Calculated properties

hybrid DFT (HSE06) gives a freestanding sheet of GeC (two layers, turned 180°, C over a hollow) a calculated minimum vertical band gap of 1.842 eV.
DFT-PBE gives a freestanding sheet of Bi2SeTe2 a calculated minimum vertical band gap of 1.284 eV.
hybrid DFT (HSE06) gives a freestanding sheet of Sb2Se2Te (two layers, parallel, Se over Te) a calculated minimum vertical band gap of 0.901 eV.
PBE0@PBE gives a freestanding sheet of SnSSe (two layers, parallel, Se over Sn) a calculated minimum vertical band gap of 2.481 eV.